Computed values

interstitial O at the interfaces of SiO₂ on both polar surfaces of Al₀.₂₅Ga₀.₇₅N, 0.3 Å into the amorphous SiO2 from interface 2, the N face, (000-1), of Al0.25Ga0.75N against SiO2, bonded to 1 Ga + 1 O + 1 Si at charge +2, bonded to 1 Ga + 1 Si at charge -2 by DFT-HSE06 (remark: one site in one model; one charge is only metastable; the defect moves or rebonds away from this site; this method missed its lab check) => transition level above valence band of Al0.25Ga0.75N (+2/+1) -0.34 eV, transition level below conduction band of Al0.25Ga0.75N (+2/+1) 4.06 eV, transition level above valence band of amorphous SiO2 (+2/+1) 0.51 eV, transition level below conduction band of amorphous SiO2 (+2/+1) 6.96 eV